Computed values

Q: What does DFT-r2SCAN give for K12Au5Bi intermetallic (Immm, #71) (remark: the magnetic order is undecided)?
A: The net magnetic moment μ is 0.06 μB/atom.

Q: What does r²SCAN, from the optical spectrum give for LiMg3Hg (Cmcm)?
A: The Drude plasma energy ħω_p is 5.76 eV.